Q: What does transition-state theory on r²SCAN+rVV10 give for MoO2Cl2 adsorbed on a full inhibitor layer of (dimethylamino)trimethylsilane (bound by SiMe3(NMe2) → SiC5H14N* + ½ H2; 2.0 per nm²), less one molecule per cell, on bare Co(0001) (1.47 nm² cell) (remark: not checked against measurements; with estimated vibrations)?
A: The Arrhenius activation energy of molecular desorption (400 °C) is 2.71 eV, the log10 of the prefactor of molecular desorption in s⁻¹ (400 °C) is 17.2, the log10 of the rate constant of molecular desorption in s⁻¹ (250 °C) is -8.9, the log10 of the rate constant of molecular desorption in s⁻¹ (400 °C) is -3.0 and the log10 of the rate constant of molecular desorption in s⁻¹ (550 °C) is 0.6.

Task: estimate the transition-state theory on r²SCAN+rVV10 result for methylsilane adsorbed on amorphous Si3N4 with 4.3×10¹⁴ cm⁻² NH2 and 4.3×10¹⁴ cm⁻² NH (1.16 nm² supercell) (remark: not checked against measurements; one patch of a glass that a learned potential made; the slab has a lower form).
Answer: Arrhenius activation energy of molecular desorption (250 °C) 0.29 eV, log10 of the prefactor of molecular desorption in s⁻¹ (250 °C) 15.8, log10 of the rate constant of molecular desorption in s⁻¹ (150 °C) 12.3 and log10 of the rate constant of molecular desorption in s⁻¹ (250 °C) 13.0

Task: estimate the transition-state theory on rev-vdW-DF2//r²SCAN+rVV10 result for HfI4 adsorbed on a full inhibitor layer of trimethoxy(propyl)silane (bound by Si(nPr)(OMe)3 → SiC5H13O2* + CH2O* + ½ H2; 2.0 per nm²), less one molecule per cell, on W(110) (clean surface) (1.48 nm² supercell) (remark: not checked against measurements; its electronic state is in doubt; the reference layer relaxed to a lower form; with estimated vibrations).
Answer: Arrhenius activation energy of molecular desorption (250 °C) 4.02 eV, log10 of the rate constant of molecular desorption in s⁻¹ (150 °C) -29.1, log10 of the rate constant of molecular desorption in s⁻¹ (250 °C) -20.0 and log10 of the rate constant of molecular desorption in s⁻¹ (350 °C) -13.7

Q: What does transition-state theory on ωB97M-V//r²SCAN+rVV10 give for bis(ethylcyclopentadienyl)ruthenium adsorbed on a full inhibitor layer of (dimethylamino)trimethylsilane (bound by SiMe3(NMe2) → SiC4H12N* + CH3*; 0.9 per nm²) on bare amorphous Al2O3 (1.11 nm² cell) (remark: not checked against measurements; one patch of a glass that a learned potential made; with estimated vibrations)?
A: The Arrhenius activation energy of molecular desorption (250 °C) is 1.28 eV, the log10 of the rate constant of molecular desorption in s⁻¹ (150 °C) is 3.0, the log10 of the rate constant of molecular desorption in s⁻¹ (250 °C) is 5.9 and the log10 of the rate constant of molecular desorption in s⁻¹ (350 °C) is 7.9.

Task: estimate the transition-state theory on optB88-vdW//r²SCAN+rVV10 result for MoOCl4 adsorbed on a full inhibitor layer of butanal (bound by butanal → C4H7O* + ½ H2; 5.6 per nm²), less one molecule per cell, on TiN(100) (clean surface) (1.78 nm² supercell) (remark: not checked against measurements; its electronic state is in doubt; the adsorbed precursor is ionized, so this holds only at about one per cell; with estimated vibrations).
Answer: Arrhenius activation energy of molecular desorption (400 °C) 1.52 eV, log10 of the rate constant of molecular desorption in s⁻¹ (250 °C) 1.9, log10 of the rate constant of molecular desorption in s⁻¹ (400 °C) 5.2 and log10 of the rate constant of molecular desorption in s⁻¹ (550 °C) 7.2

Q: What does transition-state theory on ωB97M-V//r²SCAN+rVV10 give for tricarbonyl(trimethylenemethane)ruthenium adsorbed on a full inhibitor layer of butyltrihydroxysilane (bound by Si(nBu)(OH)3 + H* → SiC4H11O2* + H2O; 2.8 per nm²) on a-SiO2 (4.1 OH/nm²) (1.45 nm² supercell) (remark: not checked against measurements; one patch of a glass that a learned potential made; the slab has a lower form; with estimated vibrations)?
A: The Arrhenius activation energy of molecular desorption (250 °C) is 0.65 eV, the log10 of the rate constant of molecular desorption in s⁻¹ (150 °C) is 9.8, the log10 of the rate constant of molecular desorption in s⁻¹ (250 °C) is 11.3 and the log10 of the rate constant of molecular desorption in s⁻¹ (350 °C) is 12.3.

Q: What does transition-state theory on optB88-vdW//r²SCAN+rVV10 give for isopropoxodimethylaluminium adsorbed on a full inhibitor layer of bis(dimethylamino)dimethylsilane (bound by SiMe2(NMe2)2 → SiC6H17N2* + ½ H2; 1.9 per nm²) on Ru(0001) (clean surface) (1.57 nm² supercell) (remark: not checked against measurements; with estimated vibrations)?
A: The Arrhenius activation energy of molecular desorption (250 °C) is 1.27 eV, the log10 of the rate constant of molecular desorption in s⁻¹ (150 °C) is 4.5, the log10 of the rate constant of molecular desorption in s⁻¹ (250 °C) is 7.4 and the log10 of the rate constant of molecular desorption in s⁻¹ (350 °C) is 9.4.

Task: estimate the transition-state theory on r²SCAN+rVV10 result for (2,4-dimethylpentadienyl)(ethylcyclopentadienyl)ruthenium adsorbed on a-TiO2 (4.1 OH/nm²) (1.46 nm² supercell) (remark: not checked against measurements; one patch of a glass that a learned potential made).
Answer: Arrhenius activation energy of molecular desorption (250 °C) 1.29 eV, log10 of the prefactor of molecular desorption in s⁻¹ (250 °C) 17.9, log10 of the rate constant of molecular desorption in s⁻¹ (150 °C) 2.5, log10 of the rate constant of molecular desorption in s⁻¹ (250 °C) 5.5, log10 of the rate constant of molecular desorption in s⁻¹ (350 °C) 7.5 and log10 of the rate constant of molecular desorption in s⁻¹ (450 °C) 8.9

Task: estimate the transition-state theory on rev-vdW-DF2//r²SCAN+rVV10 result for (3-aminopropyl)triethoxysilane adsorbed on a-HfO2 (6.7 OH/nm²) (1.19 nm² supercell) (remark: not checked against measurements; one patch of a glass that a learned potential made).
Answer: Arrhenius activation energy of molecular desorption (250 °C) 1.65 eV, log10 of the rate constant of molecular desorption in s⁻¹ (150 °C) 1.5, log10 of the rate constant of molecular desorption in s⁻¹ (250 °C) 5.3, log10 of the rate constant of molecular desorption in s⁻¹ (350 °C) 7.8 and log10 of the rate constant of molecular desorption in s⁻¹ (450 °C) 9.6

Q: What does transition-state theory on r²SCAN+rVV10 give for trimethoxy(phenyl)silane adsorbed on Cu(111) (clean surface) (1.48 nm² supercell)?
A: The Arrhenius activation energy of molecular desorption (250 °C) is 1.49 eV, the log10 of the prefactor of molecular desorption in s⁻¹ (250 °C) is 19.3, the log10 of the rate constant of molecular desorption in s⁻¹ (150 °C) is 1.6, the log10 of the rate constant of molecular desorption in s⁻¹ (250 °C) is 5.0, the log10 of the rate constant of molecular desorption in s⁻¹ (350 °C) is 7.3 and the log10 of the rate constant of molecular desorption in s⁻¹ (450 °C) is 8.9.

Task: estimate the transition-state theory on optB88-vdW//r²SCAN+rVV10 result for Mo(CO)6 adsorbed on Cu2O(100) with a bridging OH density of 5.6 nm⁻², as a model of the native oxide on Cu (1.43 nm² supercell) (remark: not checked against measurements).
Answer: Arrhenius activation energy of molecular desorption (250 °C) 0.47 eV, log10 of the rate constant of molecular desorption in s⁻¹ (150 °C) 11.2, log10 of the rate constant of molecular desorption in s⁻¹ (250 °C) 12.2 and log10 of the rate constant of molecular desorption in s⁻¹ (350 °C) 12.9

Q: What does transition-state theory on optB88-vdW//r²SCAN+rVV10 give for dicarbonyl(methylcyclopentadienyl)(nitrosyl)molybdenum adsorbed on a full inhibitor layer of bis(dimethylamino)dimethylsilane (bound by SiMe2(NMe2)2 → SiC6H17N2* + ½ H2; 2.0 per nm²) on Mo(110) (clean surface) (1.54 nm² supercell) (remark: not checked against measurements; with estimated vibrations)?
A: The Arrhenius activation energy of molecular desorption (250 °C) is 0.75 eV, the log10 of the rate constant of molecular desorption in s⁻¹ (150 °C) is 9.0, the log10 of the rate constant of molecular desorption in s⁻¹ (250 °C) is 10.7 and the log10 of the rate constant of molecular desorption in s⁻¹ (350 °C) is 11.8.

Task: estimate the transition-state theory on optB88-vdW//r²SCAN+rVV10 result for tetrakis(dimethylamido)hafnium adsorbed on a full inhibitor layer of acetylacetone (enol) (bound by Hacac + OH* → C5H7O2* + H2O; 2.8 per nm²) on wurtzite-type CoO(0001) surface with a bridging OH coverage of 5.7 nm⁻² (model of the native oxide of Co) (1.40 nm² supercell) (remark: not checked against measurements; this method nearly closes the oxide's gap; with estimated vibrations).
Answer: Arrhenius activation energy of molecular desorption (250 °C) 0.82 eV, log10 of the rate constant of molecular desorption in s⁻¹ (150 °C) 9.3, log10 of the rate constant of molecular desorption in s⁻¹ (250 °C) 11.2 and log10 of the rate constant of molecular desorption in s⁻¹ (350 °C) 12.4

Task: estimate the transition-state theory on rev-vdW-DF2//r²SCAN+rVV10 result for H2 adsorbed on AlN(0001), with NH2 on three in four of the top Al atoms and NH3 on the rest, carrying the product of N-H* + Mo(NtBu)2(NMe2)2 → N-Mo(NtBu)2(NMe2)* + HNMe2 (1.00 nm² supercell) (remark: not checked against measurements; the polar slab has an unscreened field; the precursor's own reaction is doubtful).
Answer: Arrhenius activation energy of molecular desorption (250 °C) 0.00 eV, log10 of the rate constant of molecular desorption in s⁻¹ (150 °C) 11.7, log10 of the rate constant of molecular desorption in s⁻¹ (250 °C) 11.7, log10 of the rate constant of molecular desorption in s⁻¹ (350 °C) 11.7 and log10 of the rate constant of molecular desorption in s⁻¹ (450 °C) 11.7